Relaxed structures from a DFT study of the ligand transfer Cl* + CF3COOH → CF3COO* + HCl, which hands CF3COO to a top Cu atom (originally bonded to 3 Cl) on CuCl(110)

They can include metastable forms and reference structures, such as a clean host or a free molecule. Learned potentials proposed many of the starting structures, and made any amorphous part.

A slab (C2Cl40Cu40F3HO2), relaxed in r2SCAN+rVV10 with the first 32 atoms held:
88
Lattice="13.0353 0 0 -4.3451 12.2898 0 0 0 25" pbc="T T F"
Cl 12.092 0.632 6
Cl 7.573 3.756 6.148
Cl -0.889 9.803 6.06
Cl 0.627 3.82 6.333
Cl 3.107 6.953 6.313
Cl 5.099 0.715 6.448
Cl 9.608 7.147 6.45
Cl 5.309 10.296 6.463
Cu 8.016 5.711 7.099
Cu 1.366 5.764 7.077
Cu 10.294 0.225 7.223
Cu 11.758 2.483 7.181
Cu 5.871 2.699 7.224
Cu 3.611 8.974 7.188
Cu -2.691 9.455 7.329
Cu -1.094 11.67 7.266
Cu 2.145 3.43 7.918
Cu 6.045 8.844 7.964
Cu 6.531 0.424 8.143
Cu -1.965 7.074 8.071
Cl 1.945 0.923 8.221
Cl 4.275 4.064 8.2
Cu 4.342 6.754 8.201
Cu 12.612 0.35 8.257
Cu 8.169 3.28 8.26
Cl 10.572 4.003 8.264
Cu -0.366 9.421 8.283
Cl 8.449 10.142 8.255
Cl 1.986 10.181 8.281
Cl 8.697 0.835 8.622
Cl 6.624 6.789 8.587
Cl 0.17 7.002 8.607
Cu 11.79 2.79 9.727
Cu 5.498 2.893 9.727
Cu 3.256 9.08 9.793
Cu -1.312 12.092 9.846
Cu -3.186 9.372 9.86
Cl 0.98 3.729 10.033
Cl 5.436 9.89 10.134
Cl 5.309 0.676 10.221
Cl 9.858 6.984 10.169
Cl 3.239 6.842 10.25
Cl 11.843 0.627 10.374
Cl 7.565 3.812 10.361
Cl -1.024 9.915 10.415
Cu 1.125 5.9 10.748
Cu 7.846 6.098 10.743
Cu 5.252 12.074 10.736
Cl 4.359 3.675 11.848
Cl 2.215 0.767 11.927
Cl 11.059 3.885 11.9
Cl 2.261 9.982 11.908
Cl 8.636 9.948 11.954
Cu 2.028 3.611 12.065
Cu 10.565 6.267 12.243
Cl 6.329 6.954 12.236
Cu 6.259 9.463 12.206
Cu 6.021 0.511 12.339
Cl 8.412 0.861 12.302
Cu 8.902 4.141 12.334
Cu 3.753 5.763 12.317
Cl -0.157 7.044 12.255
Cu 0.132 0.202 12.433
Cu 0.199 9.595 12.601
Cu 8.246 6.488 13.21
Cu 3.895 9.368 13.248
Cu -0.692 2.535 13.289
Cu 1.426 5.766 13.318
Cu 9.809 8.6 13.263
Cu 5.321 11.583 13.256
Cu -0.638 11.967 13.276
Cu 5.472 2.833 13.686
Cl 11.638 0.563 13.995
Cl 7.517 3.89 14.033
Cl 3.156 7.124 13.973
Cl 1.039 3.692 14.093
Cl -1.41 9.956 14.055
Cl 5.336 0.702 14.435
Cl 5.717 9.72 14.439
Cl 10.013 6.747 14.487
O 4.345 3.962 15.153
H 6.4 5.138 15.257
C 4.637 4.899 15.866
O 5.77 5.553 15.897
F 2.404 5.158 16.611
C 3.665 5.396 16.959
F 3.81 6.693 17.213
F 3.93 4.712 18.085

A slab (C2Cl40Cu40F3HO2), relaxed in r2SCAN+rVV10 with the first 32 atoms held:
88
Lattice="13.0353 0 0 -4.3451 12.2898 0 0 0 25" pbc="T T F"
Cl 12.092 0.632 6
Cl 7.573 3.756 6.148
Cl -0.889 9.803 6.06
Cl 0.627 3.82 6.333
Cl 3.107 6.953 6.313
Cl 5.099 0.715 6.448
Cl 9.608 7.147 6.45
Cl 5.309 10.296 6.463
Cu 8.016 5.711 7.099
Cu 1.366 5.764 7.077
Cu 10.294 0.225 7.223
Cu 11.758 2.483 7.181
Cu 5.871 2.699 7.224
Cu 3.611 8.974 7.188
Cu -2.691 9.455 7.329
Cu -1.094 11.67 7.266
Cu 2.145 3.43 7.918
Cu 6.045 8.844 7.964
Cu 6.531 0.424 8.143
Cu -1.965 7.074 8.071
Cl 1.945 0.923 8.221
Cl 4.275 4.064 8.2
Cu 4.342 6.754 8.201
Cu 12.612 0.35 8.257
Cu 8.169 3.28 8.26
Cl 10.572 4.003 8.264
Cu -0.366 9.421 8.283
Cl 8.449 10.142 8.255
Cl 1.986 10.181 8.281
Cl 8.697 0.835 8.622
Cl 6.624 6.789 8.587
Cl 0.17 7.002 8.607
Cu 11.773 2.792 9.729
Cu 5.529 2.903 9.724
Cu 3.293 8.986 9.704
Cu -1.238 12.155 9.846
Cu -3.191 9.358 9.859
Cl 0.949 3.76 10.009
Cl 5.424 9.911 10.125
Cl 5.327 0.685 10.219
Cl 9.877 6.982 10.187
Cl 3.266 6.807 10.293
Cl 11.851 0.636 10.376
Cl 7.582 3.803 10.387
Cl -1.029 9.944 10.403
Cu 1.108 5.946 10.718
Cu 5.286 12.105 10.73
Cu 7.89 6.07 10.8
Cl 4.241 3.711 11.761
Cl 2.216 0.829 11.91
Cl 11.044 3.897 11.915
Cl 2.318 9.903 11.914
Cl 8.655 9.996 11.942
Cu 1.846 3.583 12.069
Cl 6.354 7.014 12.21
Cu 6.302 9.513 12.177
Cl 8.392 0.82 12.305
Cu 10.525 6.278 12.282
Cl -0.127 7.06 12.274
Cu 1.776 12.116 12.276
Cu 8.896 4.056 12.418
Cu 0.148 0.316 12.455
Cu 4.053 5.793 12.507
Cu 0.204 9.633 12.562
Cu 1.594 5.875 13.242
Cu 9.71 8.575 13.243
Cu -0.582 2.656 13.284
Cu 8.197 6.372 13.323
Cu 3.995 9.338 13.28
Cu 5.37 11.62 13.258
Cu -0.61 11.953 13.253
Cu 5.369 3.569 13.696
Cl 11.662 0.691 13.999
Cl 5.326 1.033 14.041
Cl 3.273 7.179 14.045
Cl -1.411 10.009 14.023
Cl 7.495 4.148 14.117
Cl 1.103 3.836 14.168
Cl 5.833 9.796 14.437
Cl 10.049 6.811 14.504
O 4.28 4.024 15.351
H 3.991 1.669 15.552
C 3.571 3.413 16.128
O 3.424 2.118 16.224
F 2.525 5.411 16.824
C 2.771 4.165 17.21
F 1.618 3.559 17.486
F 3.509 4.202 18.331
